Computed values

crystal	space group	functional	bulk modulus [GPa]
BeZn3Te4	P-43m	r2SCAN	53
Sc5Bi3S	P6_3/mcm	PBEsol	79
LaScPd2Ga2	P-3m1	PBEsol	95
Sc6GeTe4S	C2/m	PBEsol	73
Fe6InGaB	P-6	PET-OMat-S (machine-learned potential)	118
MgScIrNi	F-43m	PET-OMat-S (machine-learned potential)	126
Mn4AlZn3	Im-3m	PBEsol	146
Mg2Pt3Si	R-3m	PET-OMAD-S (machine-learned potential)	158
PdAl4Si	I4_1/amd	PBEsol	99
Y2ScAg	P4/mmm	PBEsol	57
V3Mo5N8	P-6m2	PBEsol	370
Br2ICl	C2/m	r2SCAN+D3(BJ)	11